An F atom (in F3S; bonded to S) of reacted SF4 (split into F3S (on Hf and O) and F (on Hf)) on bare m-HfO2(-111) surface (adsorption density 0.76 nm⁻²) was studied in HSE06 ΔSCF on r2SCAN+rVV10 geometries (remark: its lab check passed, but had no case like this; other products may be lower), where its BE(F 1s) relative to E_vac of the surface prior to adsorption (single-line experimental calibration) equals 692.78 eV.
Within HSEsol, B on Si's site next to O on N's site in Si2N2O (Cmc21) (in its lowest form at each charge) (remark: not checked against measurements) is found to have a lowest eigenvalue of the elastic dipole tensor in charge state 0 (positive for lattice expansion) of -13.5 eV, a second-largest principal component of the elastic dipole tensor for charge state 0 (positive if the defect expands the lattice) of -6.7 eV and a largest principal value of the elastic dipole tensor in charge state 0 (positive for lattice expansion) of 2.0 eV.
the reaction Ru(PhEt)(chd)* → Ru(cyclo[C(CH2CH2)CHCHCHCHCH])(chd)* + H* on Ru(10-15) precovered with 5.9 CO per nm² (1.69 nm² cell, PhEt: ethylbenzene, chd: 1,3-cyclohexadiene) was studied in harmonic transition-state theory on optB88-vdW//rev-vdW-DF2 (remark: the same calculation in rev-vdW-DF2 missed its lab check on clean surfaces' barriers; a bond is so stretched that an adsorbate may be little more than its pieces; an adsorbate's ring lies on the surface, and has nearly left its metal; may be too fast, as any rise to the separated fragments isn't counted), where its log10 of the forward rate constant in s⁻¹ at 200 °C equals 4.0, its log10 of the forward rate constant in s⁻¹ at 300 °C equals 5.5 and its log10 of the forward rate constant in s⁻¹ at 400 °C equals 6.5.
Within r2SCAN on r2SCAN+rVV10 geometries, a Co atom (bonded to 7 C, and to Ir of the surface) of intact adsorbed CoCp(CO)2 on Ir(111) surface with a 1/4 ML (2×2) oxygen overlayer in fcc hollow sites (adsorption density 0.98 nm⁻²) (remark: at best metastable, as a reacted form is lower; a bond of the surface opens) is found to have an atoms-in-molecules (AIM) charge on Co in the ground state of 0.60 e, a final-state partial charge on Co from Bader analysis, including the charge of the core hole of 0.45 e and an increase in the adsorbate's Bader electron population with the core hole (an overestimate of the charge transfer) of 1.05.
B at the Σ3 (110) twist grain boundary in bcc W (interstitial, 2.35 solute atoms per nm²) was studied in LAK + Landauer transport (remark: the same calculation in r2SCAN missed its lab check on pure metals' clean boundaries; the functionals differ widely on the added resistance; may not be converged), where its solute contribution to the specific grain boundary resistance equals -0.45 fΩ m², its specific resistance equals 1.62 fΩ m², its 1 − T̄ (T̄ = mean electron transmission probability) equals 53.1 % and its Landauer conductance per unit area equals 0.3279 ×10¹⁵ S/m².
the gas-phase dissociative ionization e⁻ + SbCl2(OiPr) → SbCl(OiPr)⁺ + Cl + 2 e⁻ was studied in CCSD(T)//ωB97X-D3(BJ) (remark: not checked against measurements), where its thermodynamic threshold (T = 0 K) equals 10.96 eV.
Within DFT (r2SCAN), wurtzite ZnS containing 33.3 at.% calcium relative to total cations (fully relaxed, single Zn32Ca16S48 SQS, single domain) (remark: not checked against measurements) is found to have an effective d33,f of a film clamped by its substrate, along c of 16.36 pm/V.
the reaction tmm* → CH2C(CH)CH2* + H* on Al/Cu-terminated η2-CuAl(001) (axes b < c < a) (tmm: trimethylenemethane) was studied in harmonic transition-state theory on RPBE//rev-vdW-DF2, where its log10 of the forward rate constant in s⁻¹ at 200 °C equals -7.0, its log10 of the forward rate constant in s⁻¹ at 300 °C equals -3.5, its log10 of the forward rate constant in s⁻¹ at 400 °C equals -1.0 and its log₁₀(k_−1/s⁻¹), reverse step, per site with θ = 1 for each reacting adsorbate, T = 300 °C equals 4.1.
An ordered monolayer of the carboxylic acid C9H18O2 (R-COOH → RCOO* + H*, R = octyl, H* on a surface anion) on clean (001) surface of monoclinic ZrO2 (packing density 3.73 molecules/nm², 1 per supercell) was studied in optB88-vdW on rev-vdW-DF2 geometries (remark: not checked against measurements; the surface may rebuild to a lower form; includes a rearrangement of the surface), where its monolayer formation energy per molecule from the uncoated substrate and the vapor (negative values favorable) equals -3.20 eV.
Within HSE06//r2SCAN+rVV10, the removal of one surface atom as GeF4(g) on fluorinated rutile GeO2(110) (5.6 terminal F/nm², 5.6 bridging F/nm²) after replacement of 0.9 O/nm² with 2 F each (lateral cell area of 1.07 nm²) (remark: not checked against measurements; a rebuilt layer, which a real surface needn't reach; an upper bound; sensitive to the slab's thickness) is found to have a removal energy of the most easily removed site found, with surface species providing any ligands of 2.66 eV.
Within r2SCAN ΔSCF on HSE06 geometries, a Hf atom (bonded to 5 O at 1.98 to 2.11 Å; 3.2 Å from the defect's centre; 1.0 Å into the amorphous HfO2 from the interface) at an O vacancy with added 2 H (charge +2; 1.4 Å into the amorphous InGaZn4O7 from the interface) in a stack of amorphous HfO2 on amorphous InGaZn4O7 (remark: atoms' shifts narrowly missed their lab check; one small model of the interface; includes a wider rearrangement of the stack; atoms move off their sites; the frozen core made Hf's shifts 21% too large in test molecules) is found to have a ΔE_B(Hf 4f) relative to the same atom in the defect-free system of 0.04 eV.
Within r2SCAN+rVV10 with HSE06 band edges, interstitial Ti in orthorhombic Sb2Se3 (Pnma) (remark: a lower state may be missing; a charge may not be stable) is found to have an E_ZPL (hole capture, initial charge +3) of 0.81 eV, a structural relaxation energy after a defect of charge +3 captures a hole of 0.30 eV, a mean phonon energy ħω for hole capture at q = +3 of 19 meV, a lower bound on the HR factor for hole capture at charge +3 of 15.3, a classical activation barrier to radiationless hole capture at a centre of charge +3 of 0.22 eV and a photoluminescence linewidth at 300 K for recombination of a valence-band hole with the defect in charge state +3 of 0.30 eV.